Relaxed structures from a DFT study of W on Hf's site near the interface of amorphous HfO2 on monolayer WSe2

They can include metastable forms and reference structures, such as a clean host or a free molecule. Learned potentials proposed many of the starting structures, and made any amorphous part.

A periodic cell (H16Hf99O208Se64W33, charge +2), relaxed in HSE06+D3(BJ):
420
Lattice="13.1978 11.4296 0 -13.1978 11.4296 0 0 0 20.1295" pbc="T T T"
Se -4.567 6.417 1.543
Se -6.233 14.955 1.541
Se 6.962 14.961 1.545
Se -4.561 17.845 1.532
Se -2.885 3.526 1.557
Se 0.377 3.529 1.592
Se 3.638 3.505 1.616
Se -1.255 6.394 1.573
Se 2.005 6.402 1.609
Se 5.271 6.393 1.566
Se -9.569 9.292 1.631
Se -6.213 9.281 1.58
Se -2.898 9.266 1.583
Se 0.376 9.257 1.606
Se 3.626 9.293 1.62
Se 6.989 9.281 1.563
Se 10.304 9.267 1.573
Se -11.191 12.097 1.632
Se -7.898 12.131 1.614
Se -4.547 12.106 1.557
Se -1.252 12.112 1.606
Se 2.003 12.1 1.635
Se 5.298 12.132 1.609
Se 8.65 12.111 1.551
Se 11.947 12.112 1.598
Se 3.636 14.938 1.623
Se -2.88 14.953 1.558
Se 0.378 14.959 1.601
Se -1.248 17.821 1.575
Se 2.007 17.831 1.618
Se 5.269 17.824 1.58
Se 0.381 20.684 1.605
W -1.274 2.584 3.246
W -6.224 5.447 3.179
W -2.917 5.441 3.197
W 0.357 5.436 3.244
W 3.645 5.428 3.234
W -7.887 8.325 3.21
W -4.564 8.315 3.209
W -1.274 8.29 3.241
W 5.313 8.326 3.194
W 8.635 8.316 3.197
W -6.204 11.183 3.223
W -2.916 11.165 3.239
W 6.995 11.181 3.213
W 10.282 11.166 3.23
W -7.872 14.041 3.241
W -4.557 14.021 3.189
W 5.325 14.039 3.244
W 8.638 14.021 3.189
W -6.221 16.877 3.167
W -2.915 16.87 3.194
W 3.645 16.857 3.246
W -1.273 19.72 3.237
W 2.002 2.572 3.274
W 2.017 8.305 3.267
W -12.83 11.148 3.28
W 0.367 11.148 3.284
W -9.533 11.169 3.288
W 3.664 11.167 3.283
W -1.274 14.014 3.254
W 2.003 14.001 3.281
W 0.359 16.865 3.253
W 2.016 19.735 3.274
Se -4.577 6.392 4.83
Se 5.331 6.407 4.805
Se 6.979 9.261 4.846
Se -6.18 14.998 4.83
Se 7.016 14.993 4.837
Se -4.578 17.825 4.82
Se 5.33 17.834 4.823
Se 0.351 3.546 4.912
Se 3.658 3.537 4.898
Se -2.94 3.552 4.865
Se -1.299 6.384 4.891
Se 2 6.384 4.89
Se -9.51 9.247 4.918
Se 0.36 9.233 4.923
Se 3.693 9.242 4.907
Se -6.219 9.264 4.859
Se -2.928 9.252 4.888
Se 10.267 9.253 4.879
Se -11.186 12.104 4.939
Se -7.833 12.146 4.906
Se -4.563 12.139 4.875
Se -1.288 12.114 4.918
Se 2.016 12.1 4.943
Se 5.365 12.138 4.901
Se 8.635 12.134 4.868
Se 11.908 12.115 4.91
Se -2.942 14.985 4.867
Se 0.352 14.974 4.921
Se 3.66 14.963 4.905
Se -1.302 17.817 4.892
Se 2 17.816 4.901
Se 0.356 20.665 4.921
H -7.343 6.64 7.05
H 5.922 6.608 6.986
H 2.924 5.711 7.082
H 2.881 17.169 7.127
H -4.688 7.026 7.324
O 5.454 14.832 7.274
O -7.731 14.862 7.262
H -4.659 18.506 7.271
H -12.77 11.77 7.514
H 0.435 11.768 7.582
O 3.593 6.076 7.671
O 3.566 17.516 7.708
O 0.192 22.276 7.686
O 0.992 2.062 7.755
O -2.215 2.505 7.796
O 0.214 10.844 7.775
O 0.996 13.467 7.799
O -2.19 13.966 7.791
O -7.036 6.294 7.897
O 6.213 6.29 7.851
O -4.77 7.7 8.007
O 8.456 7.741 7.964
Hf 5.957 13.131 8.1
Hf -7.21 13.162 8.09
O -10.348 9.372 8.208
O 2.844 9.378 8.19
O 4.032 12.338 8.289
O -9.132 12.391 8.287
O 7.969 12.757 8.45
O -0.099 4.998 8.461
O 1.072 7.626 8.534
O -5.211 12.782 8.452
O -0.06 16.439 8.526
O 1.079 19.085 8.548
Hf -0.481 3.112 8.588
Hf -0.467 14.559 8.612
Hf 5.037 4.715 8.705
Hf 5.016 16.124 8.721
O -1.23 8.579 8.91
O -7.139 11.138 8.933
O -1.218 20.058 8.909
O -2.503 6.346 9.031
O 6.027 11.132 9.007
O -2.482 17.811 9.039
O 3.219 3.799 9.129
Hf 3.025 7.489 9.072
Hf 0.65 9.575 9.128
Hf -10.762 13.32 9.077
Hf 2.444 13.31 9.115
O 3.191 15.208 9.131
Hf 3.023 18.934 9.126
Hf 0.703 21.071 9.085
Hf -3.166 8.209 9.324
O -8.164 8.507 9.348
O 5.045 8.484 9.255
Hf 4.082 10.424 9.303
Hf -9.092 10.474 9.287
Hf -3.255 13.452 9.291
Hf 9.949 13.455 9.324
Hf -3.136 19.674 9.295
Hf 6.874 7.508 9.409
Hf -0.44 6.623 9.535
Hf -6.344 7.466 9.486
O -4.399 15.162 9.61
O 8.783 15.157 9.627
Hf -0.412 18.103 9.567
O -3.319 11.22 9.664
O 9.892 11.258 9.704
O 5.838 14.316 9.709
O -7.32 14.375 9.693
O 8.168 9.213 9.833
O -11.045 11.402 9.817
O -5.051 9.178 9.861
Hf -5.373 11.205 9.871
Hf 7.827 11.234 9.874
O 2.261 11.403 9.992
O -1.357 1.338 10.168
O 0.884 2.925 10.204
O 4.095 6.057 10.223
O -1.403 12.769 10.176
O 0.886 14.32 10.245
O 6.507 16.903 10.193
O -6.679 17.013 10.178
O 4.093 17.435 10.224
O -1.885 3.618 10.315
O -1.874 15.068 10.321
Hf -3.248 5.156 10.612
O 1.645 6.197 10.594
O 2.304 8.988 10.6
Hf -3.249 16.609 10.596
O 1.667 17.662 10.607
O 2.276 20.455 10.631
O -4.353 7.017 10.742
O -4.374 18.479 10.722
O -0.174 10.557 10.901
O -0.11 21.986 10.896
Hf 2.408 4.327 10.998
Hf -5.833 14.685 11.036
Hf 7.309 14.75 11.037
Hf 2.4 15.782 11.008
O -4.79 12.846 11.086
O 8.348 12.852 11.101
O -9.965 13.586 11.116
O 3.274 13.619 11.141
O -0.031 8.024 11.18
O -2.677 8.985 11.223
O -0.048 19.424 11.209
O -2.668 20.426 11.213
O -8.871 10.755 11.348
Hf -2.064 11.146 11.276
Hf 11.217 11.138 11.271
O -1.581 6.07 11.375
O 4.523 10.497 11.444
O -1.618 17.491 11.408
O -6.77 7.829 11.589
O 6.41 7.954 11.586
O 7.082 10.437 11.719
O -6.099 10.481 11.693
Hf -0.517 2.632 11.768
Hf -11.488 10.944 11.839
Hf -0.56 14.089 11.773
Hf 5.307 6.047 11.869
Hf 1.568 10.966 11.905
Hf 5.25 17.492 11.906
Hf 8.538 8.771 12.043
O -4.337 4.333 12.129
Hf 1.695 7.701 12.082
Hf -4.716 8.748 12.081
O -4.328 15.767 12.116
Hf 1.755 19.145 12.141
O -6.887 13.305 12.298
O 0.922 4.176 12.38
O 3.799 4.746 12.382
O 4.071 8.031 12.357
Hf -8.797 12.699 12.418
O 6.299 13.321 12.358
O 0.9 15.634 12.382
O 3.777 16.119 12.417
Hf 4.382 12.768 12.476
O -6.833 15.855 12.489
O 6.35 15.864 12.534
O 3.862 19.225 12.458
O 0.759 1.202 12.635
W 5.391 9.334 12.61
Hf -7.881 9.36 12.605
O -1.987 12.728 12.61
O 11.247 12.701 12.619
Hf -1.485 7.636 12.668
O 0.7 12.64 12.694
Hf -1.454 19.065 12.671
O -3.804 10.643 12.891
O 9.379 10.645 12.888
Hf -5.54 11.924 13.149
Hf 7.681 11.955 13.129
O 1.416 9.411 13.187
O 1.403 20.881 13.18
O -1.413 3.701 13.282
O -10.243 11.596 13.338
O 2.943 11.613 13.278
O -1.408 15.132 13.323
O 0.456 6.997 13.524
O -3.417 8.065 13.539
O -3.446 19.502 13.538
O 5.604 11.181 13.562
O -7.587 11.277 13.619
O 0.463 18.455 13.573
O -6.008 8.934 13.716
O 7.117 8.938 13.664
O -1.214 20.889 13.735
O -1.197 9.437 13.759
O -4.613 13.669 13.791
O 8.6 13.673 13.796
Hf -5.327 15.639 13.934
O 5.236 6.337 14.035
O -9.511 13.914 13.963
O 3.713 13.892 14.024
Hf 7.863 15.649 13.951
Hf 0.018 5 14.096
O -5.195 6.215 14.143
O -1.762 6.182 14.141
Hf 0.028 16.447 14.118
O -5.216 17.648 14.116
O 5.266 17.733 14.08
Hf -2.626 2.387 14.215
Hf -2.638 13.811 14.219
O -1.758 17.62 14.162
Hf 4.286 4.35 14.413
Hf -11.335 12.948 14.45
Hf 4.295 15.809 14.449
O 4.843 9.033 14.475
Hf 1.862 12.957 14.482
O 2.7 5.62 14.567
O -8.342 8.991 14.629
O 2.722 17.045 14.615
O 0.642 3.074 14.816
Hf -2.89 9.959 14.79
Hf 10.316 9.966 14.784
O 0.667 14.518 14.84
Hf -6.544 7.546 15.104
Hf 6.645 7.525 15.088
O -5.532 11.442 15.141
O 7.634 11.467 15.121
O -2.682 11.993 15.111
O 10.462 12.004 15.127
O -6.963 15.311 15.053
O 6.249 15.3 15.095
O -3.594 15.686 15.14
Hf 0.391 20.776 15.131
O -3.582 4.246 15.152
Hf -3.429 6.478 15.195
Hf 0.385 9.331 15.161
Hf -3.439 17.907 15.181
Hf 3.499 7.266 15.299
Hf 3.54 18.739 15.273
O -11.992 11.249 15.442
O 1.222 11.243 15.441
Hf -7.585 10.756 15.577
Hf 5.624 10.804 15.575
O 2.234 8.689 15.8
O 2.196 20.108 15.796
O -2.989 8.305 16.01
O -2.981 19.731 15.993
O -1.725 2.598 16.098
O -0.054 5.136 16.104
O -1.732 14.033 16.106
O -0.055 16.573 16.126
O -1.23 10.172 16.181
O -1.24 21.619 16.153
O -7.98 7.113 16.435
O 5.203 7.149 16.408
O 2.275 2.088 16.461
O 4.217 4.003 16.513
O -5.237 6.892 16.48
O 7.945 6.917 16.451
O 2.28 13.503 16.479
O 4.219 15.416 16.546
O -0.017 7.845 16.637
O -6.557 9.401 16.648
O 6.605 9.397 16.588
O -7.156 12.583 16.689
O 6.04 12.579 16.688
O -0.073 19.308 16.677
O -9.194 11.104 16.819
O 4.009 11.098 16.808
Hf 0.218 3.208 16.891
O -5.101 14.298 16.879
O 8.101 14.3 16.912
Hf 0.205 14.646 16.91
O 9.551 10.636 16.984
O -3.639 10.653 16.974
Hf -4.975 12.215 17.018
Hf 8.244 12.223 17.012
O -3.007 5.821 17.115
O 2.972 6.55 17.081
Hf -1.808 11.999 17.055
Hf 11.399 12.002 17.055
Hf -7.029 14.818 17.057
Hf 6.173 14.832 17.093
O -3.079 17.252 17.125
O 2.972 18.018 17.084
Hf -3.109 3.728 17.272
Hf -3.123 15.147 17.275
Hf -11.278 11.581 17.402
Hf 1.908 11.577 17.414
O 0.059 1.181 17.578
O 0.056 12.604 17.579
Hf -0.783 6.161 17.814
Hf -0.784 17.603 17.835
Hf 1.714 19.437 17.838
Hf 1.723 7.996 17.852
Hf -2.611 8.997 17.887
O -3.266 13.082 17.933
O 9.944 13.077 17.936
Hf -2.569 20.417 17.861
O -6.737 16.577 18.003
Hf 3.182 3.129 18.069
O -1.295 4.125 18.133
Hf 3.183 14.549 18.091
O -1.313 15.566 18.136
O 6.441 16.575 18.058
Hf 4.741 6.445 18.232
Hf 4.709 17.891 18.246
O 1.371 9.932 18.28
Hf -5.04 17.843 18.322
O 1.374 21.378 18.282
O 1.399 3.779 18.35
Hf -5.084 6.423 18.352
O 1.39 15.183 18.373
Hf 5.03 11.944 18.456
Hf -8.168 11.959 18.451
O 8.803 8.412 18.644
Hf -6.246 9.424 18.625
Hf 6.973 9.411 18.579
O -5.926 11.471 18.607
O 7.28 11.457 18.581
O -4.41 8.416 18.684
O 11.553 10.638 18.747
O -8.004 14.033 18.652
O 5.194 14.011 18.673
O -1.832 7.518 18.811
O -1.683 10.653 18.765
O -10.119 12.583 18.784
O 3.081 12.559 18.793
O -1.876 18.919 18.834
O -4.213 4.586 18.942
O 0.793 6.622 18.873
O 6.441 7.467 18.92
O 0.794 18.052 18.874
O -6.779 7.475 18.951
O 3.632 8.041 18.952
O -4.224 15.991 18.95
O 3.605 19.487 18.976
H -0.784 10.527 19.093
H -0.736 21.948 19.051
O 3.619 4.963 19.151
H -9.118 8.894 19.206
H 4.111 8.877 19.184
O -8.027 10.114 19.201
O 5.193 10.091 19.179
O 3.595 16.39 19.156
H 2.707 5.284 19.269
H 2.681 16.709 19.27
H -4.737 15.422 19.532
H 8.487 15.437 19.527

A periodic cell (H16Hf99O208Se64W33, charge +1, net moment 1 μB), relaxed in HSE06+D3(BJ):
420
Lattice="13.1978 11.4296 0 -13.1978 11.4296 0 0 0 20.1295" pbc="T T T"
Se -4.553 6.416 1.542
Se -6.215 14.958 1.543
Se 6.977 14.959 1.548
Se -4.543 17.845 1.541
Se -2.87 3.526 1.554
Se 0.393 3.529 1.584
Se 3.657 3.508 1.61
Se -1.24 6.395 1.568
Se 2.025 6.405 1.601
Se 5.294 6.397 1.565
Se -9.553 9.288 1.631
Se -6.199 9.279 1.578
Se -2.884 9.267 1.58
Se 0.393 9.26 1.601
Se 3.65 9.298 1.617
Se 7.013 9.281 1.567
Se 10.321 9.264 1.576
Se -11.174 12.095 1.628
Se -7.882 12.131 1.613
Se -4.532 12.109 1.557
Se -1.236 12.115 1.605
Se 2.022 12.101 1.634
Se 5.318 12.13 1.613
Se 8.665 12.108 1.553
Se 11.961 12.108 1.593
Se 3.654 14.936 1.625
Se -2.866 14.955 1.563
Se 0.393 14.96 1.603
Se -1.23 17.818 1.586
Se 2.023 17.83 1.621
Se 5.284 17.822 1.582
Se 0.397 20.68 1.608
W -1.257 2.583 3.24
W -6.207 5.447 3.18
W -2.9 5.441 3.194
W 0.375 5.438 3.235
W 3.663 5.43 3.229
W -7.871 8.324 3.211
W -4.548 8.314 3.208
W -1.257 8.291 3.236
W 5.333 8.328 3.196
W 8.654 8.316 3.205
W -6.188 11.182 3.222
W -2.9 11.166 3.237
W 7.012 11.179 3.219
W 10.3 11.165 3.232
W -7.857 14.042 3.24
W -4.543 14.021 3.194
W 5.342 14.037 3.247
W 8.656 14.02 3.19
W -6.205 16.877 3.172
W -2.899 16.869 3.202
W 3.662 16.856 3.249
W -1.256 19.72 3.243
W 2.02 2.574 3.267
W 2.035 8.307 3.261
W -12.814 11.149 3.276
W 0.384 11.149 3.282
W -9.518 11.168 3.285
W 3.682 11.168 3.284
W -1.258 14.014 3.256
W 2.019 14 3.282
W 0.376 16.864 3.26
W 2.033 19.734 3.277
Se -4.558 6.393 4.83
Se 5.344 6.408 4.807
Se -6.168 14.997 4.836
Se 7.035 14.992 4.838
Se -4.562 17.823 4.827
Se 5.347 17.833 4.824
Se 0.369 3.548 4.903
Se 3.671 3.54 4.893
Se -2.92 3.552 4.863
Se -1.279 6.384 4.885
Se 2.017 6.386 4.883
Se -9.492 9.248 4.918
Se 0.378 9.232 4.918
Se 3.708 9.242 4.907
Se -6.202 9.263 4.859
Se -2.911 9.251 4.884
Se 6.996 9.26 4.854
Se 10.286 9.255 4.885
Se -11.171 12.107 4.936
Se -7.819 12.146 4.904
Se -4.547 12.136 4.875
Se -1.272 12.113 4.917
Se 2.031 12.099 4.944
Se 5.381 12.137 4.905
Se 8.653 12.135 4.871
Se 11.926 12.118 4.908
Se -2.926 14.983 4.872
Se 0.368 14.971 4.925
Se 3.675 14.961 4.907
Se -1.284 17.817 4.9
Se 2.017 17.816 4.904
Se 0.374 20.669 4.924
H 5.88 6.571 7.009
H 2.862 5.686 7.141
H -7.358 6.665 7.054
H 2.865 17.167 7.131
H -4.695 7.042 7.332
O -7.76 14.862 7.27
O 5.459 14.855 7.266
H -4.71 18.462 7.291
H 0.392 0.349 7.527
H 0.406 11.771 7.569
O 3.561 6.067 7.681
O 0.179 10.845 7.748
O 3.554 17.527 7.699
O 0.15 22.288 7.701
O 0.98 2.104 7.758
O -2.197 2.482 7.83
O 0.969 13.477 7.793
O -2.224 13.968 7.794
O -7.048 6.315 7.899
O 6.186 6.251 7.868
O -4.779 7.719 8.012
O 8.404 7.715 7.967
Hf -7.233 13.151 8.074
Hf 5.969 13.153 8.098
O -10.368 9.37 8.193
O 2.802 9.421 8.215
O -9.165 12.388 8.267
O 4.037 12.377 8.3
O -5.232 12.775 8.431
O -0.083 5.037 8.479
O 7.982 12.77 8.458
O -0.1 16.437 8.519
O 1.05 19.09 8.546
Hf -0.487 3.167 8.605
O 1.072 7.643 8.557
Hf -0.499 14.551 8.616
Hf 5.01 4.699 8.739
Hf 5.007 16.137 8.718
O -1.235 8.598 8.926
O -7.165 11.135 8.929
O -1.255 20.052 8.893
O -2.506 6.368 9.037
O 6.041 11.161 8.961
O -2.518 17.809 9.019
Hf 3.043 7.531 9.062
Hf 0.683 9.611 9.12
Hf -10.778 13.329 9.073
Hf 2.421 13.315 9.11
O 3.182 15.219 9.122
Hf 2.997 18.94 9.118
Hf 0.656 21.07 9.097
O 3.182 3.828 9.188
O 5.051 8.563 9.167
Hf -3.173 8.231 9.334
O -8.188 8.512 9.349
Hf -9.119 10.473 9.275
Hf 4.106 10.464 9.312
Hf 9.934 13.439 9.345
Hf -3.283 13.456 9.303
Hf -3.181 19.67 9.278
Hf 6.811 7.484 9.422
Hf -6.356 7.482 9.493
Hf -0.446 6.671 9.558
O -4.427 15.163 9.596
O 8.783 15.156 9.628
Hf -0.453 18.103 9.552
O -3.336 11.228 9.671
O 9.872 11.212 9.725
O -7.377 14.316 9.696
O 5.837 14.34 9.7
O 8.12 9.191 9.817
O -11.078 11.41 9.795
O -5.063 9.191 9.871
Hf -5.395 11.222 9.871
Hf 7.819 11.219 9.873
O 2.191 11.406 9.943
O 0.829 2.878 10.227
O 4.244 6.228 10.157
O -1.397 12.772 10.157
O 0.871 14.348 10.239
O -6.657 16.876 10.205
O 6.491 16.925 10.19
O 4.07 17.438 10.221
O -1.473 1.321 10.306
O -1.881 3.635 10.313
O -1.906 15.06 10.332
Hf -3.257 5.17 10.607
O 1.735 6.192 10.621
O 2.301 9.007 10.631
Hf -3.281 16.603 10.579
O 1.649 17.675 10.605
O 2.251 20.474 10.617
O -4.368 7.031 10.745
O -4.408 18.461 10.708
O -0.176 10.55 10.912
O -0.14 21.999 10.904
Hf -5.896 14.744 11.02
Hf 7.306 14.745 11.037
Hf 2.39 15.791 10.998
Hf 2.324 4.283 11.051
O -4.829 12.867 11.065
O 8.361 12.856 11.103
O -10.011 13.556 11.122
O 3.242 13.609 11.124
O -0.008 7.992 11.196
O -2.68 8.992 11.234
O -0.077 19.437 11.19
O -2.705 20.398 11.195
O -8.895 10.761 11.338
Hf -2.055 11.152 11.264
O -1.604 6.075 11.39
O 4.491 10.629 11.396
Hf 11.163 11.083 11.354
O -1.64 17.495 11.381
O 6.363 7.918 11.511
O -6.797 7.84 11.592
O -6.119 10.491 11.694
O 7.083 10.453 11.708
Hf -0.59 2.598 11.808
Hf -11.504 10.989 11.816
Hf -0.552 14.095 11.776
Hf 5.297 6.076 11.88
Hf 1.589 10.943 11.894
Hf 5.229 17.494 11.901
Hf 8.489 8.73 12.022
O -4.353 4.35 12.121
Hf 1.773 7.694 12.117
Hf -4.728 8.763 12.091
O -4.359 15.768 12.104
Hf 1.721 19.163 12.118
O 3.773 4.771 12.336
O -6.899 13.328 12.311
O 6.279 13.314 12.315
O 0.847 4.157 12.398
Hf -8.801 12.697 12.41
Hf 4.373 12.705 12.421
O 0.895 15.654 12.384
O 3.763 16.121 12.409
O 3.982 7.967 12.484
O -6.881 15.849 12.545
O 6.336 15.866 12.525
O 3.823 19.232 12.453
O 0.752 1.216 12.644
Hf -7.912 9.365 12.602
W 5.378 9.354 12.638
O -1.992 12.734 12.592
Hf -1.462 7.646 12.667
O 0.703 12.645 12.685
Hf -1.49 19.06 12.653
O 11.262 12.628 12.778
O -3.821 10.648 12.896
O 9.375 10.648 12.874
Hf -5.55 11.939 13.14
Hf 7.653 11.955 13.111
O 1.392 9.407 13.197
O 1.363 20.923 13.16
O -1.484 3.692 13.297
O -10.252 11.604 13.333
O 2.921 11.599 13.294
O -1.386 15.126 13.342
O 0.466 6.961 13.517
O -3.463 19.471 13.496
O -3.433 8.084 13.553
O 7.108 8.885 13.629
O 5.588 11.22 13.579
O -7.606 11.283 13.613
O 0.451 18.488 13.575
O -6.048 8.943 13.717
O -1.281 20.932 13.656
O -1.197 9.432 13.775
O -4.599 13.659 13.793
O 8.556 13.685 13.784
O -9.516 13.929 13.938
Hf -5.323 15.628 13.934
Hf 7.853 15.666 13.937
O 5.278 6.325 14.048
O 3.704 13.877 13.992
Hf -0.045 5.001 14.099
O -5.219 6.231 14.135
Hf 0.052 16.459 14.14
O -5.195 17.63 14.109
O -1.745 17.61 14.146
O 5.228 17.731 14.074
O -1.784 6.2 14.151
Hf -2.626 13.803 14.215
Hf -2.68 2.386 14.272
Hf 4.338 4.357 14.387
Hf -11.327 12.975 14.441
Hf 4.283 15.775 14.432
O 4.841 9.006 14.545
Hf 1.867 12.955 14.468
O 2.767 5.606 14.583
O -8.399 8.997 14.629
O 2.689 17.009 14.618
O 0.617 3.074 14.816
Hf -2.89 9.949 14.793
Hf 10.26 10.021 14.775
O 0.693 14.544 14.856
Hf 0.354 20.862 15.037
Hf 6.674 7.516 15.096
Hf -6.586 7.55 15.092
O -5.546 11.449 15.136
O 7.665 11.357 15.086
O -2.649 11.982 15.1
O -6.929 15.301 15.086
O 6.241 15.294 15.073
O -3.588 15.665 15.14
O -3.593 4.258 15.154
Hf -3.459 6.488 15.201
Hf 0.4 9.333 15.166
Hf -3.425 17.904 15.161
Hf 3.546 7.279 15.276
O 10.175 12.07 15.314
Hf 3.483 18.712 15.264
O -11.961 11.25 15.428
O 1.226 11.242 15.447
Hf -7.596 10.761 15.569
Hf 5.636 10.75 15.562
O 2.239 8.677 15.799
O 2.023 19.998 15.777
O -3.015 19.772 15.927
O -2.975 8.293 16.023
O -1.254 21.768 15.992
O -1.728 2.577 16.12
O -0.08 5.136 16.103
O -1.712 14.028 16.1
O -1.226 10.157 16.198
O -0.056 16.604 16.166
O -8.029 7.112 16.42
O 5.239 7.12 16.414
O -5.218 18.28 16.447
O 2.27 2.09 16.451
O 4.236 3.973 16.496
O -5.269 6.929 16.463
O 2.295 13.492 16.477
O 4.229 15.398 16.535
O 0.001 7.835 16.646
O -6.585 9.396 16.639
O 6.676 9.356 16.568
O 6.077 12.562 16.634
O -7.161 12.57 16.698
O -9.207 11.097 16.816
O 4.035 11.072 16.81
Hf 0.212 3.209 16.887
Hf 8.318 12.199 16.922
O -5.095 14.286 16.906
O 8.13 14.272 16.868
Hf 0.225 14.641 16.916
O -0.35 19.448 16.873
O -3.642 10.642 16.951
Hf -1.787 11.992 17.046
Hf -4.978 12.203 17.017
O -3.093 5.824 17.149
O 3.012 6.569 17.088
Hf -7.017 14.836 17.086
Hf 6.196 14.802 17.062
O -2.993 17.238 17.085
O 2.927 18.021 17.086
O 9.625 10.584 17.16
Hf 11.382 11.992 17.151
Hf -3.111 3.725 17.304
Hf -3.12 15.127 17.254
Hf -11.273 11.595 17.4
Hf 1.939 11.568 17.41
O 0.069 1.185 17.593
O 0.072 12.6 17.579
Hf -0.756 6.184 17.822
Hf 1.76 7.998 17.841
Hf 1.644 19.432 17.841
Hf -2.375 20.313 17.794
Hf -2.625 8.998 17.895
O -3.256 13.063 17.915
Hf -0.841 17.529 17.924
O 9.955 13.1 18.009
O -6.729 16.574 18.047
O 6.44 16.569 18.011
Hf 3.193 3.144 18.054
O -1.296 4.145 18.135
Hf 3.21 14.524 18.084
Hf 4.777 6.473 18.245
O -1.312 15.503 18.171
Hf 4.689 17.889 18.23
O 1.407 3.794 18.33
Hf -5.086 6.402 18.321
O 1.388 9.931 18.279
Hf -4.995 17.864 18.333
O 1.378 21.387 18.29
Hf 5.09 11.919 18.424
Hf -8.168 11.957 18.449
O 1.416 15.168 18.377
Hf 7.1 9.426 18.537
O 7.32 11.471 18.518
O 8.879 8.374 18.599
Hf -6.266 9.405 18.614
O -5.922 11.45 18.606
O 5.23 13.993 18.649
O -4.424 8.404 18.683
O 11.76 10.522 18.692
O -8.003 14.027 18.664
O -1.825 7.523 18.812
O -1.692 10.655 18.77
O 3.123 12.54 18.786
O -10.119 12.593 18.776
O 0.82 6.623 18.872
O -6.8 7.46 18.937
O 6.497 7.492 18.912
O -4.182 15.999 18.936
O 0.781 18.037 18.892
O -1.965 18.801 18.939
H -0.492 21.832 18.882
O -4.246 4.555 18.957
O 3.668 8.074 18.958
O 3.556 19.484 18.955
O 3.638 4.972 19.139
H -0.79 10.521 19.088
O 3.609 16.375 19.149
H 2.727 5.301 19.24
H -9.172 8.889 19.195
H 4.175 8.903 19.168
O -8.038 10.109 19.199
O 5.287 10.082 19.161
H 2.69 16.677 19.261
H -4.706 15.432 19.51
H 8.441 15.406 19.531
